DFT results

| formula | case | theory | remark | log10 uptake rate on W(110) minus log10 uptake rate on HfO2 at 250 °C | log10 uptake rate on W(110) minus log10 uptake rate on HfO2 at 400 °C | log10 uptake rate on W(110) minus log10 uptake rate on HfO2 at 550 °C |
|---|---|---|---|---|---|---|
| bare W(110) versus amorphous HfO2 with 6.7 OH per nm² | initial uptake of MoO2Cl2 after the inhibitor 3-hexyne (100 Pa; a layer with a one-molecule gap in each cell wherever it stays), precursor at 10 Pa | transition-state theory on optB88-vdW//r²SCAN+rVV10 (no better than guessing on published processes) | r2SCAN+rVV10 missed its lab check on sticking probabilities; first steps on ideal surfaces, not a film's selectivity; one patch of a glass that a learned potential made; this approach missed its lab check on selectivity; uptake on W(110) may be too high | 0.0 | 0.0 | 0.1 |